Calculations on the etch step (*N)2(*NH)SiF + HF(g) → (*N)2SiF2···*NH2 (HF adding across the Si-N back bond (to *NH)) on β-Si3N4(0001) with 6.0 F and 6.0 NH per nm² (1.50 nm² cell) with rev-vdW-DF2//r2SCAN+rVV10 (remark: not checked against measurements) yield an adsorption energy before reaction (negative if bound) of -0.19 eV and a reaction energy (from the separated reactants to the product) of 0.23 eV.

Calculations on single Na atom on free-standing monolayer 1H-WSe2 with a V_WSe3 vacancy complex (one W and three neighbouring Se, cut from the upper face) (where it lands from above) with r2SCAN+rVV10 yield a Bader charge of Na of 0.87 e, a Hirshfeld moment of Na of 0.01 μB, a net spin moment of 1 μB, a shortest Na-Se distance of 3.04 Å and a shortest Na-W distance of 3.27 Å.

Calculations on an O atom (bonded to 2 In and 1 Zn; to 3 In and 1 Zn without the defect; 2.11 Å from the defect) at an O vacancy holding one H (charge +1; as H on metal; the missing O was bonded to 2 In and 2 Zn; nearest metals Zn at 1.7 Å, In at 2.3 Å, Zn at 2.4 Å, In at 2.8 Å and Zn at 4.3 Å) in amorphous InGaZnO4 of low density (5.24 g/cm³) with r2SCAN (remark: such values missed their lab check; a learned potential made the glass; includes a lasting rearrangement of the glass) yield a quadrupole coupling C_Q of ¹⁷O of 5.66 MHz and a field-gradient asymmetry η of 0.25.

With r2SCAN, we obtain for an In atom (bonded to 4 O; to 5 O without the defect; 3.89 Å from the defect) at an O vacancy (charge +2; the missing O was bonded to 1 In, 1 Ga and 2 Zn; nearest metals Zn at 2.1 Å, In at 2.5 Å, Ga at 2.6 Å, Zn at 2.7 Å and Zn at 3.5 Å) in In-Ga-Zn oxide (amorphous, 4:2:3 metal atomic ratio) (remark: such values missed their lab check, which had only other elements; a learned potential made the glass; includes a lasting rearrangement of the glass) a quadrupole coupling C_Q of ¹¹⁵In of 262 MHz and a field-gradient asymmetry η of 0.72.

With ωB97X-D3(BJ), we obtain for the gas-phase reaction CH3CH2SH + SiH(OSiH3)3 → H2 + Si(OSiH3)3(SCH2CH3) (second reactant: a molecular model of a hydride; surface modeled: silica) a H-H distance (new bond in the first product) of 0.76 Å, a H-H Mayer bond order (new bond in the first product) of 1.00, a Si-S distance (new bond in the second product) of 2.11 Å, a Si-S Mayer bond order (new bond in the second product) of 1.16 and a Hirshfeld charge on the Si at the reaction site in the second product of 0.52 e.

With PBEsol on r2SCAN geometries, we obtain for the coherent twin boundary on (111) in Ru (Fm-3m) (under 2% tensile biaxial strain in the plane) (remark: not checked against measurements) a fault energy of -318 mJ/m².

Calculations on wurtzite-type GaN with scandium substituted on 33.3% of the cation sites ((0001) film at +1% biaxial strain, one quasi-random Ga32Sc16N48 cell, uniform polarization reversal through the layered hexagonal structure) with LDA (remark: not checked against measurements) yield a switching barrier of 252.3 meV per formula unit and an energy of the reversed state relative to the start, with the dopants left in place of 0.7 meV per formula unit.

Calculations on a lone molybdenum (Mo) atom on free-standing pristine monolayer 1H-WSe2, lattice stretched 6% in both in-plane directions with r2SCAN+rVV10 (remark: not checked against measurements; may not be converged) yield a barrier to pass through the sheet from its deepest site of 3.23 eV.

Calculations on N hopping between interstitial positions in Al (Fm-3m) (under 1 bar each of NH3 and H2, as if the solution stayed dilute and no compound formed) with PBEsol + harmonic transition-state theory on rescaled r2SCAN geometries and vibrations (remark: the same calculation in r2SCAN missed its lab check on diffusivities; beyond the dilute limit, so only a formal value) yield a log10 of the permeability in atoms/(m s) (100 °C) of 11.4, a log10 of the permeability in atoms/(m s) (400 °C) of 17.2 and a log10 of the permeability in atoms/(m s) (800 °C) of 20.0.

Calculations on the gas-phase reaction SiCl3(NiPr2) → SiHCl3 + iPrN=CMe2 with ωB97M-V//PBE0-D3(BJ) (remark: not checked against measurements) yield an activation enthalpy at 298 K (one step) of 273.6 kJ/mol, a Gibbs energy of activation at 298 K and 1 bar (one step) of 275 kJ/mol, a Gibbs energy of activation at 500 K and 1 bar (one step) of 276 kJ/mol and a Gibbs energy of activation at 700 K and 1 bar (one step) of 276 kJ/mol.

With r2SCAN+SOC + Boltzmann transport with a constant mean free path, we obtain for SnLiS2 (R-3m) (r2SCAN structure) (remark: not checked against measurements; the lattice has imaginary phonons at 295 K in one or more functionals) a transverse orbital magnetoresistance Δρ/ρ (averaged over three axes, with field times mean free path at 100 T nm) of 0.25 %, a transverse orbital magnetoresistance Δρ/ρ (averaged over three axes, with field times mean free path at 1000 T nm) of 17 %, a longitudinal orbital magnetoresistance Δρ/ρ (averaged over three axes, with field times mean free path at 100 T nm) of 0.20 % and a longitudinal orbital magnetoresistance Δρ/ρ (averaged over three axes, with field times mean free path at 1000 T nm) of 13 %.

With ωB97M-V/SMD//B3LYP-D4, we obtain for In–As bond cleavage in In(OH)2(H2O)-AsH2 (InAs cluster model) by acetic acid in aqueous solution (3 further explicit waters, etchant at 1 mol/L, a path on which the metal first binds the new group) (remark: this method missed its lab check; the vibrations don't confirm a saddle; includes the metal's uptake of water; the metal may hold too few waters) a Gibbs energy of the fourth transition state relative to the separated reactants (In-As breaks, 25 °C) of 15.6 kJ/mol.

With ωB97M-V//ωB97X-D3(BJ), we obtain for the product complex (PC) for the ligand exchange Zn(CH3)2(g) + AlH3(g) → ZnH(CH3)(g) + AlH2(CH3)(g) (singlet) (remark: not checked against measurements) an enthalpy at 298 K relative to the separated reactants of -111.3 kJ/mol.

With PBEsol, we obtain for the band of the O-H stretch of hydrogen-bonded OH bonded to two Al (the lower in wavenumber of 2 such; one mode per cell) at the reacting site after the step O-H* + O-MoF5* → (O)2MoF4* + HF (earlier: MoF6 binds at O-H and loses F as HF) on hydroxylated (0001) surface of α-Al2O3 at a bridging OH coverage of 15.3 nm⁻² (1.4 nm² cell) (remark: not checked against measurements; the product may have lower forms; rough, from few k-points) an infrared intensity (per cell, summed over both in-plane directions) of 470 km/mol.

Calculations on the dissociation of adsorbed AlH into adsorbed Al and H on Co(0001) with rev-vdW-DF2 (remark: this method missed its lab check; the saddle is mainly another motion than the bond's breaking) yield an activation barrier from the adsorbed reactant of 0.65 eV.

With r2SCAN+rVV10, we obtain for the anatase polymorph of TiO2 with 1 O-site vacancy and substitution of 2 Ti by Gd per 16 formula units (lowest arrangement found, stress-free, space group P1, the ideal anatase cell's axes a ≤ b) (remark: this method missed its lab check; the anatase cell is probably only metastable; the cell is polar, so this may be a frozen ferroelectric's response) a soft-mode frequency along a of 261 cm-1, a soft-mode frequency along b of 246 cm-1, a soft-mode frequency along c of 348 cm-1, a soft-mode share of the ionic permittivity along a of 0.21, a soft-mode share of the ionic permittivity along b of 0.18 and a soft-mode share of the ionic permittivity along c of 0.18.